{"formula": "single CH4 molecule on free-standing graphene with a 6-atom ring vacancy", "case": "bond-broken, chemisorbed state", "xc": "HSE06-D3(BJ) on r2SCAN+rVV10 geometries", "remark": "one such state, which may not be the lowest", "size of the largest atomic magnetic moment antiparallel to the main moment, integrated over its PAW sphere [μB]": 0.55, "largest absolute atomic moment inside the PAW augmentation sphere [μB]": 0.55}